- TiSn2O6 (P42/mnm, No. 136): r2SCAN E_form -2.3 eV per atom
- TaFeSi2 (Immm, No. 71): r2SCAN E_form -0.4 eV per atom
- Sc2SiTe (R-3m, No. 166): r2SCAN E_form -1.1 eV per atom
- YZr3N4 (Cmmm, No. 65): r2SCAN E_form -1.9 eV per atom
- AgCuHgSnTe4 (I-4): r2SCAN+rVV10 E_form -0.2 eV per atom
- AgTe5 (Cmcm, No. 63): r2SCAN+rVV10 E_form 0.0 eV per atom
- Sr2ZnSn3 (P63/mmc, No. 194): r2SCAN E_form -0.6 eV per atom
- Ca6Mg7H26 (C2/m, No. 12): r2SCAN E_form -0.4 eV per atom
- KLiF2 (C2/c, No. 15): r2SCAN E_form -3.0 eV per atom
- LaNiGe3 (I4mm): r2SCAN E_form -0.6 eV per atom
- Mn2FeMoO6 (P1): r2SCAN+U E_form -1.9 eV per atom
- Hf2BeSi (P21/m, No. 11): r2SCAN E_form -0.7 eV per atom
- AlGeP (P3m1, No. 156): r2SCAN E_form -0.4 eV per atom
- YFe3 (R-3m, No. 166): r2SCAN E_form 0.0 eV per atom
- LaCo2H6 (Cmmm, No. 65): r2SCAN E_form -0.4 eV per atom
- Na2SiP2 (Ibam, No. 72): r2SCAN E_form -0.5 eV per atom